rev-vdW-DF2 gives cyclo[CH(SiI)CHCHCHCH]* on Si-terminated NbSi2(10-12) a Si-C bond length of the adsorbed species of 1.95 Å and a maximum C–C bond distance in the adsorbate of 1.55 Å.